Computed values

We ran HISS on interstitial-type O defect near the interface of a monoclinic HfO$_{2}$(001) layer on non-crystalline SiO$_{2}$ (2.3 Å into the monoclinic HfO2 from interface 2, bonded to 3 Hf at charge 0, bonded to 3 Hf at charge -2) (remark: one site in one model; a metastable level in HSE06; the defect moves or rebonds away from this site; the same calculation in HSE06 missed its lab check) and found that its ε(0/-1) − E$_{VBM}$ (monoclinic HfO$_{2}$) is 2.91 eV.